Relaxed structures from a DFT study of Br on N's site in Al7BN8 (Cm)

They can include metastable forms and reference structures, such as a clean host or a free molecule. Learned potentials proposed many of the starting structures, and made any amorphous part.

A periodic cell (Al42B6BrN47, charge -4), relaxed in r2SCAN with forces of up to 0.14 eV/Å left:
96
Lattice="9.7657 0 0.0055 4.8829 -9.1373 0.0027 -0.0177 0 -10.5579" pbc="T T T"
Al 9.708 -6.066 -10.495
N 12.901 -6.085 -10.513
Al 4.823 -3.083 -10.498
N 8.019 -3.064 -10.518
Al 5.039 -0.005 -10.522
N 5.517 -7.64 -9.686
Al 7.402 -7.602 -9.697
N 10.429 -7.604 -9.658
N 5.551 -4.599 -9.655
N 10.435 -4.549 -9.651
Al 2.522 -1.554 -9.697
N 5.546 -1.545 -9.663
N 10.402 -1.51 -9.682
Al 12.289 -7.589 -9.622
Al 7.432 -4.599 -9.591
Al 2.55 -4.548 -9.593
Al 7.405 -1.56 -9.627
Al 9.523 -7.167 -8.091
Al 4.638 -1.983 -8.098
Al 5.034 -7.561 -7.894
Al 9.746 -4.64 -7.905
Al 4.866 -4.514 -7.907
Al 9.912 -1.59 -7.892
N 7.753 -7.85 -7.776
N 12.877 -7.522 -7.801
N 7.987 -1.627 -7.807
N 2.875 -1.299 -7.771
N 2.987 -4.902 -7.723
N 7.867 -4.246 -7.721
Al 7.424 -6.025 -7.102
Al 2.538 -3.125 -7.103
N 10.638 -6.123 -6.963
B 12.224 -6.148 -6.972
N 5.558 -6.037 -7.025
N 10.438 -3.113 -7.024
N 5.748 -3.027 -6.967
B 7.337 -3.001 -6.975
N 0.675 -0.008 -7.021
B 2.393 -0.007 -7.026
Br 5.458 -0.006 -6.954
Al 7.788 -0.006 -6.966
N 2.848 -0.004 -5.451
N 12.783 -6.136 -5.359
N 7.898 -3.014 -5.364
Al 4.904 -6.077 -5.307
N 8.016 -6.086 -5.3
Al 9.897 -6.113 -5.26
N 3.132 -3.064 -5.302
Al 9.786 -3.072 -5.306
Al 5.012 -3.036 -5.262
Al 0.192 -0.006 -5.22
N 8.067 -0.006 -5.179
Al 4.593 -0.005 -4.655
N 5.499 -7.567 -4.362
Al 2.5 -4.568 -4.396
N 5.5 -4.587 -4.364
Al 7.382 -4.583 -4.395
N 10.383 -4.562 -4.362
Al 2.49 -1.581 -4.351
N 10.381 -1.582 -4.361
Al 7.374 -7.567 -4.346
N 10.428 -7.587 -4.301
Al 12.28 -7.648 -4.314
N 5.544 -1.562 -4.303
Al 7.398 -1.502 -4.317
Al 4.987 -7.61 -2.577
N 7.896 -4.623 -2.563
Al 9.806 -4.624 -2.583
N 3.016 -4.528 -2.565
Al 4.924 -4.526 -2.586
Al 9.871 -1.54 -2.575
N 12.844 -7.756 -2.481
Al 9.741 -7.686 -2.542
N 7.832 -7.3 -2.498
N 2.947 -1.851 -2.505
Al 4.857 -1.464 -2.545
N 7.964 -1.397 -2.484
Al 2.625 -0.007 -1.877
N 5.652 -6.048 -1.761
B 7.31 -6.034 -1.751
B 2.426 -3.117 -1.758
N 10.535 -3.101 -1.758
N 0.73 -0.006 -1.767
N 10.393 -6.127 -1.691
Al 12.24 -6.123 -1.678
N 5.51 -3.021 -1.693
Al 7.356 -3.027 -1.681
N 5.811 -0.006 -1.671
B 7.389 -0.006 -1.674
N 2.95 -3.097 -0.258
N 7.835 -6.054 -0.248
N 7.95 -0.006 -0.096
Al 5.027 -6.088 -0.002
Al 9.912 -3.062 0
Al 0.076 -0.007 -0.038
N 3.177 -0.008 -0.046

A periodic cell (Al42B6BrN47, charge -3, atomic moments summing to 0.4 μB), relaxed in r2SCAN with forces of up to 0.15 eV/Å left:
96
Lattice="9.7657 0 0.0055 4.8829 -9.1373 0.0027 -0.0177 0 -10.5579" pbc="T T T"
Al 9.913 -9.129 -10.528
Al 9.704 -6.063 -10.508
N 12.894 -6.093 -10.514
Al 4.854 -3.077 -10.527
N 8.007 -3.053 -10.519
Al 9.877 -3.056 -10.546
N 5.513 -7.633 -9.688
Al 7.395 -7.603 -9.701
N 10.418 -7.593 -9.656
Al 2.485 -1.502 -9.725
N 5.534 -1.541 -9.673
N 10.38 -1.498 -9.679
Al 12.281 -7.589 -9.618
Al 2.503 -4.598 -9.612
N 5.534 -4.58 -9.648
Al 7.42 -4.578 -9.591
N 10.407 -4.553 -9.642
Al 7.399 -1.547 -9.635
Al 9.529 -7.155 -8.081
Al 4.712 -1.929 -8.075
Al 5.054 -7.568 -7.895
Al 9.723 -4.638 -7.888
Al 4.933 -4.539 -7.883
Al 9.88 -1.596 -7.893
N 7.764 -7.899 -7.801
N 12.893 -7.48 -7.801
N 3.029 -4.787 -7.759
N 7.966 -1.61 -7.809
N 2.907 -1.408 -7.83
N 7.848 -4.231 -7.723
Al 7.454 -6.04 -7.107
Al 12.691 -9.114 -6.967
N 5.583 -6.053 -7.019
N 10.677 -6.092 -6.968
B 12.25 -6.095 -6.969
Al 2.486 -3.111 -7.009
N 10.411 -3.106 -7.007
N 5.724 -3.027 -6.959
B 7.335 -2.992 -6.969
N 0.686 -0.029 -7.033
B 2.402 -0.046 -7.048
Br 10.358 -9.116 -6.948
N 2.854 -0.031 -5.5
N 12.799 -6.103 -5.37
N 7.887 -3.008 -5.367
Al 4.925 -6.08 -5.301
N 8.032 -6.092 -5.301
Al 9.913 -6.103 -5.262
Al 9.776 -3.063 -5.283
N 3.13 -3.05 -5.26
N 12.963 -9.134 -5.184
Al 5.009 -3.034 -5.241
Al 0.21 -0.009 -5.22
Al 4.586 -0.004 -4.67
N 5.514 -7.571 -4.361
Al 2.504 -4.555 -4.362
N 5.506 -4.587 -4.36
Al 7.39 -4.588 -4.394
N 10.388 -4.554 -4.35
Al 7.392 -7.585 -4.346
N 10.433 -7.587 -4.309
Al 12.289 -7.638 -4.329
Al 2.501 -1.557 -4.307
N 5.543 -1.551 -4.303
N 10.387 -1.578 -4.341
Al 7.398 -1.489 -4.322
Al 9.749 -7.656 -2.552
Al 4.99 -7.607 -2.579
N 7.905 -4.619 -2.557
Al 9.813 -4.612 -2.574
Al 4.935 -4.531 -2.583
Al 9.87 -1.532 -2.561
N 12.842 -7.749 -2.491
N 7.843 -7.293 -2.486
N 3.024 -4.513 -2.526
N 2.962 -1.847 -2.45
Al 4.864 -1.473 -2.546
N 7.958 -1.386 -2.485
Al 7.496 -9.129 -1.873
N 5.606 -9.135 -1.756
N 5.659 -6.047 -1.753
N 10.67 -9.135 -1.683
N 10.399 -6.116 -1.689
Al 12.243 -6.127 -1.679
B 7.315 -6.03 -1.741
B 2.433 -3.112 -1.712
N 10.552 -3.093 -1.73
N 5.519 -3.022 -1.702
Al 7.364 -3.022 -1.69
B 7.376 0.001 -1.692
N 7.833 -6.044 -0.224
N 12.813 -9.134 -0.098
N 2.971 -3.09 -0.149
Al 4.936 -9.13 -0.037
N 8.054 -9.131 -0.05
Al 5.023 -6.082 0.001

A periodic cell (Al42B6BrN47, charge -1, atomic moments summing to 0.4 μB), relaxed in r2SCAN with forces of up to 0.23 eV/Å left:
96
Lattice="9.7657 0 0.0055 4.8829 -9.1373 0.0027 -0.0177 0 -10.5579" pbc="T T T"
Al 4.981 -6.073 -10.55
Al 9.894 -9.135 -10.543
Al 9.725 -6.06 -10.55
N 12.878 -6.095 -10.516
Al 9.864 -3.058 -10.55
N 7.992 -3.038 -10.532
N 5.491 -7.632 -9.689
Al 7.357 -7.645 -9.741
N 10.395 -7.588 -9.666
N 5.493 -1.571 -9.67
Al 2.468 -1.505 -9.747
Al 7.382 -1.544 -9.651
N 10.368 -1.502 -9.679
Al 12.27 -7.59 -9.633
Al 2.479 -4.613 -9.622
N 10.377 -4.568 -9.629
N 5.476 -4.539 -9.622
Al 7.364 -4.521 -9.622
Al 9.599 -7.177 -8.07
Al 4.806 -1.783 -8.014
N 7.809 -7.827 -7.858
Al 5.033 -7.582 -7.906
Al 9.768 -4.59 -7.866
Al 9.87 -1.589 -7.904
N 2.978 -1.477 -7.885
N 12.88 -7.466 -7.808
N 3.058 -4.706 -7.781
Al 4.962 -4.621 -7.844
N 7.858 -4.338 -7.764
N 7.946 -1.643 -7.816
N 0.723 -0.028 -7.058
B 2.419 -0.014 -7.067
Al 12.73 -9.121 -6.977
N 5.582 -6.103 -6.991
Al 7.425 -6.081 -7.014
N 10.669 -6.058 -6.978
B 12.265 -6.072 -6.961
Al 2.468 -3.084 -6.963
N 5.677 -3.058 -7.009
N 10.404 -3.079 -6.998
B 7.336 -3.041 -6.987
Br 10.4 -9.064 -6.904
N 2.865 -0.025 -5.557
N 12.792 -6.093 -5.385
N 7.866 -3.033 -5.403
Al 4.916 -6.103 -5.272
N 8.04 -6.111 -5.266
Al 9.766 -3.05 -5.272
N 12.986 -9.135 -5.199
Al 9.921 -6.096 -5.243
N 3.129 -3.038 -5.244
Al 5.004 -3.042 -5.241
Al 0.237 -0.009 -5.222
Al 9.443 -9.135 -4.651
N 5.505 -4.596 -4.367
Al 7.387 -4.602 -4.374
Al 2.499 -4.544 -4.354
N 10.383 -4.541 -4.35
N 5.529 -7.58 -4.34
Al 7.408 -7.611 -4.297
N 10.436 -7.592 -4.312
Al 12.295 -7.645 -4.335
N 10.395 -1.576 -4.337
Al 2.51 -1.537 -4.291
N 5.54 -1.543 -4.33
Al 7.399 -1.487 -4.344
Al 4.987 -7.611 -2.564
Al 9.756 -7.639 -2.554
Al 9.818 -4.602 -2.576
Al 4.939 -4.543 -2.592
Al 4.872 -1.491 -2.567
Al 9.868 -1.529 -2.561
N 12.835 -7.752 -2.493
N 7.908 -4.63 -2.535
N 3.028 -4.509 -2.52
N 7.952 -1.383 -2.501
N 7.854 -7.291 -2.431
N 2.974 -1.849 -2.432
Al 2.6 0 -1.874
N 0.717 -0.001 -1.751
N 10.405 -6.11 -1.703
Al 12.248 -6.127 -1.689
N 5.67 -6.043 -1.73
B 7.315 -6.023 -1.703
B 2.437 -3.12 -1.705
N 10.563 -3.093 -1.722
N 5.533 -3.027 -1.738
Al 7.373 -3.014 -1.711
N 5.761 -0.003 -1.703
B 7.362 -0.001 -1.712
N 7.842 -6.038 -0.12
N 2.989 -3.097 -0.1
N 3.16 -0.007 -0.056
N 7.901 -0.001 -0.102
Al 4.912 -9.135 -0.043
Al 4.879 -3.075 -0.044

A periodic cell (Al42B6BrN47, charge +1, atomic moments summing to 0.4 μB), relaxed in r2SCAN with forces of up to 0.25 eV/Å left:
96
Lattice="9.7657 0 0.0055 4.8829 -9.1373 0.0027 -0.0177 0 -10.5579" pbc="T T T"
Al 5.002 -6.092 -10.551
N 8.018 -9.134 -10.542
N 12.897 -6.086 -10.537
Al 4.846 -3.086 -10.548
N 8.021 -3.052 -10.529
Al 9.891 -3.05 -10.547
Al 5.007 0.001 -10.541
N 5.485 -7.643 -9.66
Al 7.345 -7.642 -9.69
N 10.374 -7.556 -9.675
Al 12.269 -7.577 -9.652
N 5.515 -1.552 -9.686
Al 2.481 -1.5 -9.686
N 10.382 -1.498 -9.663
Al 2.502 -4.596 -9.64
N 5.507 -4.577 -9.637
N 10.377 -4.586 -9.624
Al 7.375 -4.536 -9.64
Al 7.389 -1.561 -9.645
Al 4.7 -1.991 -8.104
Al 9.676 -7.317 -8.025
Al 4.993 -7.548 -7.889
Al 4.889 -4.57 -7.878
Al 9.922 -1.558 -7.884
N 7.859 -7.68 -7.815
N 12.837 -7.497 -7.811
N 2.978 -4.798 -7.771
Al 9.844 -4.512 -7.85
N 7.938 -4.434 -7.791
N 7.998 -1.673 -7.811
N 2.939 -1.311 -7.781
N 5.641 -9.106 -7.006
B 7.296 -9.121 -7.007
N 5.519 -6.059 -6.988
N 10.561 -6.079 -7.002
B 12.213 -6.101 -6.986
Al 7.342 -6.033 -6.959
Al 2.522 -3.081 -7.012
N 5.76 -3.079 -6.989
B 7.366 -3.062 -6.979
N 10.453 -3.041 -6.977
Br 5.544 -0.07 -7.025
Al 7.856 -0.017 -6.989
N 7.801 -9.118 -5.353
N 12.724 -6.113 -5.394
N 7.876 -3.04 -5.387
Al 4.858 -6.079 -5.277
Al 5.025 -3.052 -5.251
N 3.151 -3.047 -5.275
Al 9.768 -3.045 -5.273
Al 5.067 -9.128 -5.198
N 8.008 -6.084 -5.248
Al 9.879 -6.085 -5.242
N 8.063 -0.003 -5.205
Al 4.718 -0.001 -4.907
N 5.498 -4.596 -4.354
Al 7.376 -4.59 -4.355
Al 2.497 -4.543 -4.382
N 10.384 -4.54 -4.365
Al 2.466 -1.597 -4.356
N 5.481 -7.559 -4.337
N 10.379 -7.621 -4.313
Al 12.269 -7.648 -4.342
Al 7.337 -7.532 -4.33
N 10.376 -1.561 -4.34
N 5.505 -1.516 -4.304
Al 7.395 -1.497 -4.342
Al 4.947 -7.622 -2.562
Al 4.957 -4.564 -2.582
Al 9.841 -4.566 -2.593
Al 9.834 -1.513 -2.564
N 12.8 -7.741 -2.503
Al 9.843 -7.575 -2.526
N 7.929 -7.483 -2.512
N 7.926 -4.694 -2.52
N 3.042 -4.445 -2.544
N 3.045 -1.648 -2.534
Al 4.96 -1.567 -2.518
N 7.92 -1.401 -2.502
N 5.55 -9.136 -1.722
N 10.59 -9.132 -1.735
N 5.714 -6.092 -1.74
B 7.341 -6.077 -1.719
N 10.441 -6.061 -1.722
Al 12.276 -6.078 -1.702
B 2.451 -3.063 -1.733
N 5.548 -3.075 -1.695
Al 7.384 -3.055 -1.687
N 10.587 -3.045 -1.747
Al 2.507 -0.004 -1.714
B 7.343 0 -1.712
N 2.966 -3.057 -0.177
N 12.752 -9.136 -0.115
N 7.88 -6.087 -0.126
Al 9.774 -6.047 -0.034
Al 9.765 -0.003 -0.009

A periodic cell (Al42B6BrN47, charge +2), relaxed in r2SCAN with forces of up to 0.26 eV/Å left:
96
Lattice="9.7657 0 0.0055 4.8829 -9.1373 0.0027 -0.0177 0 -10.5579" pbc="T T T"
Al -0.016 0 -10.555
N 12.91 -6.091 -10.531
N 8.027 -3.048 -10.534
N 3.107 -0.001 -10.528
Al 4.977 0 -10.549
N 5.492 -7.606 -9.659
N 10.351 -7.589 -9.659
Al 12.202 -7.585 -9.708
Al 7.319 -1.555 -9.71
N 5.468 -1.548 -9.662
N 10.374 -1.53 -9.656
Al 7.39 -7.644 -9.642
Al 2.49 -4.605 -9.648
N 10.372 -4.605 -9.622
N 5.49 -4.533 -9.624
Al 7.374 -4.535 -9.645
Al 2.507 -1.495 -9.644
Al 4.715 -7.245 -8.058
Al 9.596 -1.893 -8.056
Al 9.938 -7.609 -7.864
Al 5.055 -1.529 -7.868
N 8.02 -7.771 -7.777
N 12.688 -7.456 -7.827
N 3.04 -4.684 -7.801
Al 9.841 -4.623 -7.846
Al 4.959 -4.514 -7.849
N 7.924 -4.457 -7.798
N 7.803 -1.684 -7.829
N 3.138 -1.369 -7.779
Br 5.556 -9.134 -7.038
N 5.54 -6.052 -7.003
Al 7.392 -6.107 -6.978
N 10.586 -6.087 -6.979
B 12.179 -6.061 -6.966
B 7.296 -3.08 -6.968
N 10.422 -3.084 -7
Al 2.509 -3.034 -6.981
N 5.703 -3.049 -6.981
B 3.032 0 -6.995
N 5.561 0 -6.984
Al 7.395 -0.001 -6.977
N 12.747 -6.091 -5.399
N 7.863 -3.048 -5.402
N 3.084 -0.001 -5.432
Al 4.879 -6.087 -5.271
N 8.002 -6.096 -5.256
Al 9.761 -3.05 -5.268
N 3.118 -3.043 -5.259
Al 9.871 -6.085 -5.237
Al 4.987 -3.053 -5.239
Al 4.977 0 -5.234
N 7.914 0 -5.202
Al 9.688 0 -4.867
Al 7.405 -7.586 -4.361
N 5.492 -4.594 -4.36
Al 7.37 -4.608 -4.361
Al 2.487 -4.531 -4.365
N 10.375 -4.543 -4.358
Al 2.521 -1.553 -4.363
N 5.509 -7.576 -4.318
N 10.364 -7.615 -4.329
Al 12.217 -7.603 -4.331
N 10.391 -1.561 -4.316
N 5.481 -1.522 -4.332
Al 7.335 -1.535 -4.334
Al 9.834 -7.602 -2.555
Al 9.841 -4.593 -2.586
Al 4.958 -4.543 -2.588
Al 4.951 -1.535 -2.557
N 12.816 -7.734 -2.513
Al 4.969 -7.592 -2.526
N 7.923 -7.496 -2.514
N 7.928 -4.705 -2.52
N 3.046 -4.434 -2.523
N 3.038 -1.644 -2.517
Al 9.853 -1.544 -2.524
N 7.935 -1.406 -2.516
N 10.597 -9.136 -1.733
N 5.725 -6.064 -1.748
B 7.345 -6.084 -1.728
N 10.434 -6.09 -1.708
Al 12.272 -6.077 -1.7
B 2.461 -3.056 -1.731
Al 7.388 -3.062 -1.703
N 10.607 -3.071 -1.744
N 5.55 -3.046 -1.709
N 0.657 0.001 -1.713
Al 2.498 -0.001 -1.698
B 7.342 -0.001 -1.723
N 7.867 -6.088 -0.111
N 2.983 -3.051 -0.114
N 7.87 -0.002 -0.125
Al 5.044 -6.051 -0.025
Al 9.757 -6.087 -0.005
Al 4.873 -3.052 -0.007
Al 9.926 -3.086 -0.02

A periodic cell (Al42B6BrN47), relaxed in r2SCAN with forces of up to 0.25 eV/Å left:
96
Lattice="9.7657 0 0.0055 4.8829 -9.1373 0.0027 -0.0177 0 -10.5579" pbc="T T T"
N 12.913 -6.139 -10.513
N 8.03 -3 -10.516
N 3.142 -0.001 -10.525
Al 9.685 0 -10.479
N 5.535 -7.594 -9.655
N 10.393 -7.598 -9.662
N 5.509 -1.54 -9.665
N 10.417 -1.544 -9.65
Al 12.281 -7.729 -9.635
Al 7.419 -7.642 -9.634
Al 2.499 -4.627 -9.641
N 10.378 -4.607 -9.623
N 5.496 -4.531 -9.627
Al 7.383 -4.512 -9.637
Al 2.536 -1.499 -9.637
Al 7.397 -1.41 -9.638
Al 4.653 -7.353 -8.06
Al 9.534 -1.787 -8.057
Al 10.002 -7.587 -7.861
Al 5.12 -1.552 -7.863
N 8.062 -7.775 -7.771
N 3.025 -4.608 -7.798
Al 4.936 -4.556 -7.85
Al 9.82 -4.583 -7.846
N 7.91 -4.531 -7.794
N 3.181 -1.367 -7.774
N 12.634 -7.238 -7.716
N 7.748 -1.901 -7.72
Al 7.481 -0.002 -7.196
N 5.517 -6.108 -7.017
Al 7.379 -6.146 -6.98
N 10.557 -6.026 -6.96
B 12.173 -5.977 -6.951
B 7.29 -3.164 -6.953
N 5.675 -3.114 -6.961
Al 2.495 -2.994 -6.983
N 10.399 -3.029 -7.014
Br 0.771 -0.001 -7.003
B 3.072 -0.001 -6.998
N 5.604 0 -7.009
N 12.747 -6.033 -5.365
N 7.864 -3.106 -5.368
N 3.132 -0.001 -5.419
Al 4.874 -6.094 -5.276
Al 9.757 -3.045 -5.272
Al 5.029 0 -5.265
N 7.919 -0.001 -5.296
N 7.984 -6.106 -5.242
Al 9.855 -6.066 -5.238
Al 4.972 -3.073 -5.24
N 3.102 -3.034 -5.246
Al 9.671 0 -4.874
Al 7.412 -7.601 -4.356
N 10.372 -7.603 -4.354
Al 12.227 -7.593 -4.407
Al 2.529 -1.539 -4.359
N 5.489 -1.534 -4.357
Al 7.344 -1.546 -4.409
N 5.516 -7.586 -4.313
N 5.486 -4.607 -4.343
Al 7.365 -4.62 -4.334
Al 2.482 -4.519 -4.336
N 10.369 -4.532 -4.341
N 10.399 -1.551 -4.31
N 12.823 -7.718 -2.601
Al 9.839 -7.601 -2.578
Al 9.843 -4.588 -2.568
Al 4.961 -4.549 -2.571
Al 4.955 -1.537 -2.58
N 7.941 -1.423 -2.603
Al 4.971 -7.603 -2.519
N 7.927 -7.499 -2.512
N 7.931 -4.705 -2.496
N 3.048 -4.436 -2.499
N 3.043 -1.642 -2.515
Al 9.855 -1.535 -2.517
N 5.694 0 -1.793
B 7.349 -0.001 -1.817
N 5.73 -6.068 -1.734
B 7.359 -6.077 -1.705
N 10.444 -6.097 -1.715
Al 12.286 -6.113 -1.691
B 2.476 -3.064 -1.707
N 10.613 -3.069 -1.731
N 5.561 -3.041 -1.718
Al 7.403 -3.028 -1.694
N 0.656 0 -1.676
Al 2.499 -0.002 -1.678
N 7.84 -0.001 -0.36
N 7.893 -6.08 -0.112
N 3.01 -3.06 -0.115
Al 5.043 -6.062 -0.003
Al 9.793 -6.101 0.003
Al 9.927 -3.076 0
Al 4.91 -3.038 0
Al 5.042 0 -0.007

A periodic cell (Al42B6BrN47, charge -2), relaxed in r2SCAN with forces of up to 0.13 eV/Å left:
96
Lattice="9.7657 0 0.0055 4.8829 -9.1373 0.0027 -0.0177 0 -10.5579" pbc="T T T"
Al 9.857 -9.118 -10.551
Al 4.985 -6.075 -10.548
N 12.872 -6.092 -10.516
N 3.098 -0.009 -10.504
Al 9.675 -0.007 -10.478
N 10.356 -7.578 -9.652
Al 7.37 -4.534 -9.701
N 5.485 -1.533 -9.689
Al 7.36 -1.495 -9.733
Al 7.386 -7.652 -9.603
N 5.505 -7.603 -9.648
Al 12.233 -7.633 -9.636
Al 2.476 -4.592 -9.633
N 10.36 -4.594 -9.616
N 5.482 -4.538 -9.645
Al 2.52 -1.51 -9.615
N 10.401 -1.546 -9.638
Al 4.606 -7.457 -8.045
Al 9.493 -1.715 -8.043
Al 4.906 -4.588 -7.869
N 7.877 -4.553 -7.859
Al 5.112 -1.553 -7.876
Al 9.987 -7.58 -7.845
N 2.993 -4.595 -7.793
Al 9.783 -4.545 -7.841
N 7.691 -1.905 -7.839
N 3.184 -1.37 -7.761
N 8.064 -7.772 -7.749
N 12.589 -7.219 -7.73
Al 7.512 -0.017 -7.168
B 7.933 -9.135 -6.95
N 5.485 -6.145 -7.033
Al 7.359 -6.131 -6.974
N 10.525 -6.007 -6.959
B 12.142 -5.967 -6.954
B 7.253 -3.167 -7.042
N 5.629 -3.128 -7.007
Al 2.461 -2.985 -6.963
N 10.355 -2.994 -6.991
Br 0.893 -0.009 -6.973
N 5.626 -0.003 -7.016
N 7.803 -3.111 -5.567
N 8.056 -9.133 -5.379
N 12.738 -6.041 -5.373
Al 4.874 -6.091 -5.276
Al 4.991 -3.075 -5.25
Al 5.068 -0.015 -5.253
N 7.926 -0.029 -5.271
N 7.967 -6.081 -5.23
Al 9.839 -6.067 -5.23
N 3.107 -3.032 -5.239
Al 9.675 -3.042 -5.204
Al 9.675 -0.004 -4.855
Al 12.231 -7.605 -4.378
N 5.492 -4.609 -4.355
N 10.382 -4.551 -4.356
N 5.518 -1.548 -4.353
N 5.501 -7.581 -4.3
Al 7.406 -7.587 -4.333
N 10.375 -7.603 -4.346
Al 2.479 -4.52 -4.33
Al 7.411 -4.517 -4.283
Al 7.407 -1.654 -4.314
Al 2.543 -1.537 -4.332
N 10.425 -1.534 -4.313
Al 9.807 -7.568 -2.567
N 12.788 -7.64 -2.558
Al 4.991 -4.566 -2.574
Al 9.718 -4.484 -2.606
Al 9.723 -1.627 -2.553
Al 4.995 -1.523 -2.571
Al 4.927 -7.634 -2.502
N 7.899 -7.575 -2.498
N 3.07 -4.416 -2.499
N 3.072 -1.655 -2.498
N 7.841 -1.173 -2.487
N 7.844 -4.922 -2.425
Al 7.479 -3.046 -1.9
N 10.53 -9.083 -1.749
B 12.197 -9.063 -1.749
B 7.318 -6.163 -1.691
N 5.678 -6.123 -1.708
N 10.396 -6.034 -1.73
Al 12.24 -6.042 -1.7
B 2.488 -3.053 -1.712
N 10.667 -3.062 -1.703
N 5.591 -3.046 -1.738
N 0.61 -0.053 -1.683
Al 2.457 -0.052 -1.676
N 12.691 -9.078 -0.242
N 7.865 -6.135 -0.083
N 3.027 -3.05 -0.094
N 8.04 -3.032 -0.057
Al 9.759 -6.079 -0.008
Al 9.915 -3.07 -0.009
Al 4.921 -3.044 -0.03

A periodic cell (Al42B6BrN47, charge -4), relaxed in r2SCAN with forces of up to 0.15 eV/Å left:
96
Lattice="9.7657 0 0.0055 4.8829 -9.1373 0.0027 -0.0177 0 -10.5579" pbc="T T T"
Al 14.572 -9.125 -10.539
Al 9.851 -3.078 -10.543
N 7.978 -3.019 -10.484
Al 12.275 -7.73 -9.683
Al 7.402 -7.628 -9.704
N 10.391 -7.619 -9.691
Al 2.489 -4.634 -9.66
Al 2.504 -1.489 -9.701
N 5.491 -1.55 -9.67
N 10.379 -1.532 -9.663
N 5.51 -7.595 -9.649
N 10.366 -4.606 -9.617
N 5.475 -4.538 -9.588
Al 7.359 -4.521 -9.587
Al 7.377 -1.422 -9.615
Al 9.511 -1.755 -8.056
Al 4.639 -7.342 -8.047
N 8.053 -7.761 -7.877
Al 9.994 -7.584 -7.894
Al 5.109 -1.556 -7.873
N 3.17 -1.373 -7.878
N 12.609 -7.217 -7.783
N 2.997 -4.58 -7.816
Al 4.906 -4.57 -7.813
Al 9.794 -4.569 -7.844
N 7.884 -4.547 -7.744
N 7.732 -1.927 -7.699
Al 12.367 -9.124 -7.194
B 3.12 0 -7.145
Br 5.651 -9.132 -6.98
N 10.498 -9.133 -7.031
N 5.487 -6.115 -6.968
N 10.512 -6.025 -6.989
B 12.158 -5.96 -6.995
Al 2.492 -2.96 -6.957
N 10.385 -3.013 -7.016
Al 7.357 -6.193 -6.93
B 7.283 -3.174 -6.913
N 5.645 -3.109 -6.945
N 3.17 -0.003 -5.682
N 12.683 -5.995 -5.519
N 7.859 -3.115 -5.36
Al 9.87 -9.122 -5.258
N 12.803 -9.115 -5.286
Al 9.768 -3.04 -5.251
N 7.979 -6.174 -5.197
Al 4.795 -6.09 -5.154
Al 9.848 -6.078 -5.231
N 3.069 -2.972 -5.197
Al 4.936 -3.05 -5.214
Al 14.55 -9.131 -4.815
N 10.395 -7.596 -4.36
N 5.505 -4.563 -4.354
N 5.484 -1.522 -4.351
Al 7.338 -1.533 -4.385
N 5.545 -7.599 -4.334
Al 12.278 -7.505 -4.331
Al 7.365 -4.658 -4.305
Al 2.518 -4.553 -4.277
N 10.369 -4.537 -4.343
N 10.372 -1.56 -4.295
Al 7.474 -7.801 -4.235
Al 2.568 -1.33 -4.239
Al 9.813 -7.625 -2.579
Al 4.847 -7.466 -2.58
Al 4.825 -4.676 -2.601
Al 9.863 -4.584 -2.556
Al 4.86 -1.566 -2.572
N 7.909 -1.488 -2.574
N 12.714 -7.962 -2.52
N 7.953 -4.657 -2.479
Al 9.832 -1.514 -2.501
N 7.945 -7.282 -2.378
N 2.943 -4.304 -2.399
N 2.978 -1.772 -2.365
Al 7.388 -9.087 -1.91
Al 12.369 -6.135 -1.867
N 5.643 -0.058 -1.767
B 7.315 -0.082 -1.797
N 5.505 -9.068 -1.722
N 10.481 -6.107 -1.73
N 5.795 -6.034 -1.669
B 7.393 -6.027 -1.675
N 5.506 -3.099 -1.731
Al 7.349 -3.058 -1.688
B 2.454 -3.039 -1.668
N 10.538 -3.049 -1.688
N 7.824 -0.063 -0.324
N 7.99 -9.128 -0.043
Al 5.025 -6.057 -0.004
Al 9.814 -6.103 -0.021
N 12.919 -6.143 -0.007
N 7.922 -6.032 -0.034
N 2.987 -3.07 -0.042
Al 4.88 -3.059 -0.007
Al 4.981 -0.019 -0.024
